Simulation summary

| Crystal | Space group | Case | Theory | Result |
|---|---|---|---|---|
| AgPd2Sr2 | C2/c | - | PET-OMAD-S (machine-learned potential) | Voigt–Reuss–Hill shear modulus 22.88 GPa; isotropic Young's modulus in the Voigt–Reuss–Hill (VRH) scheme 60.39 GPa; ΔE relative to Immm 10.29 meV per atom; VRH Poisson's ratio 0.320; polycrystalline longitudinal elastic wave velocity vl 3.510 km s⁻¹; aggregate shear-wave velocity VS 1.807 km s⁻¹ |
| InMn4Zr | F-43m | spins tetrahedral | HSE06 hybrid DFT | density of states N(E) averaged over approximately EF ± 0.2 eV 0.504 states/eV per atom; highest spin magnetic moment among all atomic sites 3.122 Bohr magnetons |
| Co2S | Cmcm | - | vdW-DF | density of states N(E) averaged over approximately EF ± 0.2 eV 0.953 states/eV per atom |
| CoMg4 | Ibam | - | WC | density of states N(E) averaged over approximately EF ± 0.2 eV 0.535 states/eV per atom; spin polarization P close to the Fermi level -33.58 %; highest spin magnetic moment among all atomic sites 1.012 Bohr magnetons |